Computed values

| compound | space group | method | remark | magnetic moment per atom [μB per atom] |
|---|---|---|---|---|
| TlPr<sub>2</sub>MnTe<sub>5</sub> | P-1 | r2SCAN | 4f moments left out | 0.00 |
| HfPdGe | P-62m | r2SCAN | - | 0.00 |
| TaZn | R-3m | r2SCAN | - | 0.00 |
| AgScF<sub>6</sub> | Fm-3m | r2SCAN | - | 0.00 |
| Ag<sub>4</sub>O(NO<sub>3</sub>)<sub>2</sub> | P-4n2 | HSE06 | - | 0.00 |
| PdGa<sub>2</sub>O<sub>5</sub> | C2/m | r2SCAN | - | 0.00 |
| La2Zn2BN3 | Cmcm | r2SCAN | - | 0.00 |
| LiBrF<sub>4</sub> | P4/nmm | r2SCAN+rVV10 | - | 0.00 |